Simulation summary

We ran the study of a defect in HSE06 (with r2SCAN's lattice and size correction) on the Al_Zn defect in Zn4P6ON12 in I-43m and found that its acceptor transition level of the defect above the valence band maximum (HSE06) is 3.82 eV, its depth of the deepest CTL from the closest band edge (HSE06 hybrid functional) is 0.81 eV and its HSE06 depth of the Al donor level below the CBM is 0.81 eV.
When Ti2SnO6 in P321 is calculated with r²SCAN, the incompressibility is 219 GPa.
When FeCo4Al3 in P4/mmm is calculated with r²SCAN, the incompressibility is 183 GPa.
We ran r²SCAN on a (121)-oriented surface of orthorhombic antiperovskite Ca3GeO in Pnma and found that its surface energy σ is 0.8 J/m^2.
When CaPt12Zn3 in Im-3m is calculated with r²SCAN, the net magnetic moment μ is 0.0 Bohr magnetons per atom.
When GdGeBO5 in P21/c is calculated with r²SCAN, the density ρ is 5.80 g/cm3, the energy relative to competing phases is 7 meV atom⁻¹ and the E_coh per atom is 6.25 eV/atom.
We ran r2SCAN+rVV10 on LiAg2SbS4 in I-4 and found that its formation energy per atom is -0.4 eV/atom.
When a (112)-oriented surface of λ-lanthanum orthoborate is calculated with r²SCAN, the surface energy σ is 0.9 J/m^2.
We ran r2SCAN+rVV10 on KSc21Te32 in P2/m and found that its density ρ is 5.16 g/cm3, its energy relative to competing phases is 28 meV atom⁻¹ and its E_coh per atom is 4.56 eV/atom.
When Sc2Ge3Cl12 in P31m is calculated with r2SCAN+rVV10, the net magnetic moment μ is 0.0 Bohr magnetons per atom.
We ran derived from HSE06, and from the study of self-trapping (r2SCAN, with the carrier's self-interaction removed), with any spin-orbit correction on Rb8Na3InAl4F24 in Pm-3m and found that its theoretical separation of the self-trapped hole level from the CBM (any SOC correction included in the gap) is 1.84 eV.
We ran r²SCAN on the (331) surface of Lu2Pt2O7 in Fd-3m (remark: may be polar) and found that its surface energy σ is 2.0 J/m^2.
We ran r2SCAN with spin-orbit coupling on Rb3Mg2ZnAs3 in Pmmn and found that its r²SCAN spin-splitting energy ΔE at the VBM is 0.000 meV, its r2SCAN k-linear spin-splitting coefficient at the VBM is 0.00 eV Å, its r2SCAN Rashba fraction of the VBM spin texture is 0.00 %, its CBM spin splitting (r2SCAN) is 0.000 meV and its r2SCAN k-linear spin-splitting coefficient at the CBM is 0.00 eV Å.
When SrCa2F6 in P-3m1 is calculated with r²SCAN, the density ρ is 3.63 g/cm3, the energy relative to competing phases is 13 meV atom⁻¹ and the E_coh per atom is 5.46 eV/atom.
We ran HSE06 on LaAlTeO6 in P-31c and found that its atomic volume is 13 Å³/atom.
We ran r2SCAN+rVV10 on KIr4Sb12 in Im-3 and found that its density ρ is 9.19 g/cm3, its E_coh per atom is 4.23 eV/atom and its DOS at EF is 0.475 per eV per atom.